Calculated properties

P42/nmc tetragonal ZrO₂:(Ga,F), Ga on 12.5% of cation sites, F on 6.25% of anion sites (fully relaxed Zr₂₈Ga₄O₆₀F₄ supercell, one special quasi-random structure) was studied in HSE06 on r2SCAN+rVV10 geometries (remark: not checked against measurements), where its ΔE_HOMO relative to the polar Pca2_1 phase, aligned at the anions equals -0.09 eV and its conduction band minimum relative to that of the polar Pca21 phase (aligned at the anions) equals 0.07 eV. Within LAK on r2SCAN geometries, an O atom (bonded to 1 In and 3 Zn at 1.93 to 2.20 Å) in amorphous oxide with a metal composition of In:Ga:Zn = 5:1:6 (defect-free quenched configuration #2) (remark: such values missed their lab check; a learned potential made the glass) is found to have a C_Q (e²qQ/h) of ¹⁷O of -2.21 MHz.